First-principles data

PtTe2, 2D slab / optB88-vdW / frequency of the lowest Γ-point optical mode (negative values denote imaginary frequencies) 122.3 cm^-1
Ta3Al5 (#123) / PET-OMAD-S (machine-learned potential) / frequency of the lowest Γ-point optical mode (negative values denote imaginary frequencies) 88.53 cm^-1
Mo4GaCP2 (#164) / SevenNet-0 (machine-learned potential) / frequency of the lowest Γ-point optical mode (negative values denote imaginary frequencies) 67.90 cm^-1
GaS, 2D slab, +1.6% uniaxial strain in its plane, at right angles to a shortest lattice vector, other dimensions held / PET-OMat-S (machine-learned potential) / frequency of the lowest Γ-point optical mode (negative values denote imaginary frequencies) 68.98 cm^-1